Simulation summary

Q: What does BLYP give for GaAlB₂N₄ in R3m, #160 ((0001) plane strained biaxially by +1%)?
A: The strain-induced change in total energy is 2.521 meV atom⁻¹ and the mean in-plane stress σ∥ (positive = tensile) is 4.749 GPa.